Calculated properties

1. CrO<sub>2</sub>F<sub>2</sub> [P2<sub>1</sub>/c], (001) slab, F-terminated, with O beneath, from the bulk band edges: HSE electron affinity 5.94 eV
2. rock-salt CaS, (210) slab, terminated by a half layer of CaS, with CaS beneath, from the bulk band edges: HSE electron affinity 2.06 eV
3. Ca<sub>3</sub>As<sub>4</sub> [Fdd2], (130) slab, terminated by Ca (out of 3 Ca), with a half layer of As and 2 As beneath, from the bulk band edges: r2SCAN+rVV10 electron affinity 3.00 eV
4. lecontite (NH<sub>4</sub>NaSO<sub>4</sub>·2H<sub>2</sub>O), (001) slab, Na-terminated, with O beneath, from the bulk band edges: r2SCAN+rVV10 electron affinity 0.98 eV
5. AgSbTeO<sub>6</sub> [P-31c], (11-24) slab, O-terminated, with AgSbTeO<sub>4</sub> beneath, from the bulk band edges: HSE electron affinity 5.18 eV
6. BiTe<sub>2</sub>Br<sub>4</sub> [P-1], (-111) slab, Br-terminated, with Br and Br beneath, from the bulk band edges: HSE electron affinity 5.61 eV
7. NbZnO3F(0 0 1) surface [C2/m], O-terminated, with O and ZnNbF beneath, from the bulk band edges: r²SCAN electron affinity 2.96 eV
8. tuite (Ca<sub>3</sub>(PO<sub>4</sub>)<sub>2</sub>), (10-11) slab, terminated by a half layer of Ca, with Ca and O beneath, from the bulk band edges: r²SCAN electron affinity -0.81 eV
9. SrCr<sub>2</sub>O<sub>4</sub> [Pmmn], (011) slab, terminated by a half layer of O, with Sr beneath, from the bulk band edges: HSE electron affinity 0.98 eV
10. AlCl3(010) surface [C2/m], top layer 2 Cl, then Al, from the bulk band edges: r2SCAN+rVV10 electron affinity 3.53 eV
11. Nb2Pd3S8 [Pbam], (110) surface, ending in Pd over S, S and Nb, from the bulk band edges: HSE electron affinity 4.76 eV
12. BeSe [P4<sub>2</sub>/mnm], (100) slab, Be-terminated, with Se beneath, from the bulk band edges: HSE electron affinity 2.79 eV